Simulation summary

r²SCAN+rVV10 gives MoCl5 adsorbed on a full inhibitor layer of CF3COOH (bound by CF3COOH + OH* → C2O2F3* + H2O; 3.4 per nm²) on a-SiO<sub>2</sub> (4.1 OH/nm²) (surface cell area 1.45 nm²) (remark: not checked against measurements; one patch of a glass that a learned potential made; the slab has a lower form) an E<sub>ads</sub> of the molecule (negative = bound) of -0.68 eV.